| Crystal | Space group | System | Method | Remark | Result |
|---|---|---|---|---|---|
| cobalticyanic acid | P-31m, #162 | - | r2SCAN | doubtful | hole mass (harmonic mean over directions) 3.804 m_e |
| Ga4Al2PSb5 | P3m1, #156 | +2.25% uniaxial strain along [1-100], other dimensions held | HSEsol | - | computed band gap 0.23 eV |
| Ba2LaRuO6 | R-3 | +1.6% uniaxial strain along [1-100], other dimensions held | vdW-DF2 | - | net moment 0.30 μB per atom |
| Ba3ZnAs2O | P4/mmm, #123 | at 1 GPa | r2SCAN | - | onset of strong absorption (10 per μm) 1.934 eV; reflectance at 589 nm 23.98 %; refractive index at 589 nm 2.798; extinction coefficient at 589 nm 0.546; refractive index at 193 nm 1.576; extinction coefficient at 193 nm 1.664 |
| Na2MgH4 | I4/mmm, #139 | - | HSE06 | doubtful | hole mass (harmonic mean over directions) 0.957 m_e; elastic constant C11 62.26 GPa; Poisson's ratio (Hill average) 0.195; transverse speed of sound in a polycrystal 4.138 km/s; elastic Debye temperature 588.5 K |
| C3H3IN2O3 | P2_1/m, #11 | - | r2SCANh | - | computed band gap 3.68 eV |
| Ca2CoCuO4 | Cmmm | - | PBEsol | - | volume 11.7 Å³ per atom |
| Mg4Sn3GeAs8 | P1, #1 | +2% uniaxial strain along [001] | r2SCAN | - | volume 27.1 Å³ per atom |